Simulation summary

B1 SiC | PET-MAD-S 1.6 (machine-learned potential) (remark: doubtful: it includes the strain energy of another functional's geometry) | structural energy difference relative to the R3m form -72.15 meV/atom